Simulation summary

Calculations on Al16As15PS48 [Cm] with optB86b-vdW yield a density ρ of 3.03 g/cc and a ΔE vs. competing phases of 44 meV atom⁻¹.
With r2SCAN+rVV10, we obtain for Ti$_{3}$GeO$_{8}$ [C222, #21] a density ρ of 4.29 g/cc, a ΔE vs. competing phases of 39 meV atom⁻¹ and an atomization energy per atom of 6.44 eV per atom.